According to rev-vdW-DF2//r2SCAN+rVV10, bis(tert-butylimido)bis(dimethylamido)molybdenum adsorbed on a full inhibitor layer of (dimethylamino)trimethylsilane (bound by SiMe3(NMe2) → SiC5H14N* + ½ H2; 2.0 per nm²), less one molecule per cell, on clean molybdenum (110) surface (1.54 nm² cell) (remark: not checked against measurements) has a molecular ΔE_ads (negative for binding) of -2.80 eV. According to HSE06 on r2SCAN geometries, a Zn atom (bonded to 5 O; 2.99 Å from the defect) at interstitial H (charge -1; as H on metal; nearest metals Zn at 1.6 Å, Zn at 1.9 Å, Zn at 2.1 Å, Zn at 2.3 Å and Zn at 3.0 Å) in amorphous indium gallium zinc oxide with an atomic ratio of In:Ga:Zn = 2:1:3 (remark: such values missed their lab check; a learned potential made the glass; usually not the lowest form at this charge) has a nuclear quadrupole coupling constant C_Q of ⁶⁷Zn of -17.6 MHz. According to HSE06 on r2SCAN geometries, an In atom (with a share of the trapped electrons; neighbours O at 2.12, 2.13 and 2.13 Å; nearest metal Zn at 2.58 Å; 3.79 Å from the defect) at an O vacancy holding one H (charge -1; as H on metal; the missing O was bonded to 1 Ga and 2 Zn; nearest metals Zn at 1.8 Å, Zn at 2.5 Å, Ga at 2.7 Å, Zn at 3.4 Å and Ga at 3.8 Å) in amorphous InGaZnO4 of low density (5.53 g/cm³) (remark: such values missed their lab check, which had only other elements; a learned potential made the glass; metals trap two of the electrons, and in HSE06 such forms are almost never as stable as charge +1) has a quadrupole coupling constant C_Q of ¹¹⁵In of -229 MHz and a quadrupole asymmetry parameter η of 0.12. According to r2SCAN+rVV10, a freestanding (-111)-oriented monoclinic HfO2 (P21/c) thin film with a thickness of 3 cation layers (with 4 H2O taken up on each face per 44 Å² cell) (remark: not checked against measurements; some molecules are loosely bound and turn easily; sensitive to the arrangement of H) has a cation layer 1–2 spacing change vs. bulk (layer 1 on the higher-E_vac side) of -0.2 % and a cation layer 2–3 spacing change vs. bulk (layer 1 on the higher-E_vac side) of -0.1 %. According to r2SCAN + T-matrix and Boltzmann transport, Sn on the Si site (Sn_{Si}) in zinc-blende Ge0.5Si0.5 (ordered model, neutral, 1e20 defects/cm³) (remark: this method missed its lab check; the real, disordered material conducts heat much less well) has a lattice thermal conductivity κL at 300 K for a boundary mean free path of 20 nm of 8.39 W/m·K, a lattice thermal conductivity κL at 300 K for a boundary mean free path of 100 nm of 17.7 W/m·K and a lattice thermal conductivity κL at 300 K for a boundary mean free path of 1000 nm of 31.1 W/m·K. According to r2SCAN, Sn on the Sc site (Sn_{Sc}) in cubic scandium oxide (Ia-3, no. 206) (on the 8a site with 6 O neighbours at a mean 2.12 Å) has a minimum Sn–O interatomic distance in charge state +1 of 2.07 angstrom, an off-center distance of the Sn dopant, charge state +1 of 0.00 angstrom, a minimum Sn–O interatomic distance in charge state -1 of 2.32 angstrom and an off-center distance of the Sn dopant, charge state -1 of 0.27 angstrom. According to PBE0-D3(BJ)/SMD//B3LYP-D4, aqueous Ge-S scission with OH⁻ as the etching species (GeH2(OH)-SGeH3 cluster for GeS2) (3 further explicit waters, etchant at 1 mol/L, associative path) (remark: this method missed its lab check) has a largest free energy barrier at 25 °C measured from the reactants or any preceding minimum of 48.6 kJ/mol and a log10 of the reaction rate per bond in 1/s from the Eyring equation at 25 °C with 1 M etchant of 4.3. At the harmonic transition-state theory on rev-vdW-DF2 level, the reaction Ni(CH2CHCH2)(Cp)* → Ni(CH2CCH2)(Cp)* + H* on Si-terminated NiSi2(111) (remark: this method missed its lab check on barriers; only an estimate, as no saddle converged) shows a 200 °C forward rate constant, log10(k/s⁻¹) of 4.1, a 300 °C forward rate constant, log10(k/s⁻¹) of 5.8, a 400 °C forward rate constant, log10(k/s⁻¹) of 6.9, a log10 of the reverse rate constant in s⁻¹ at 300 °C, per site at unit coverages of 1.5 and a reactive sticking coefficient at 300 °C (log10) of 0.0.